HSE06 on r2SCAN geometries predicts that an In atom (bonded to 6 O; 3.87 Å from the defect) at an O vacancy (charge +2; the missing O was bonded to 1 In and 3 Zn; nearest metals Zn at 1.9 Å, Zn at 2.1 Å, In at 2.6 Å, Zn at 2.9 Å and Ga at 3.3 Å) in amorphous InGaZnO4 (cooled at 270 K/ps) (remark: such values missed their lab check, which had only other elements; a learned potential made the glass; includes a lasting rearrangement of the glass) has a nuclear quadrupole interaction constant C_Q(¹¹⁵In) of 273 MHz.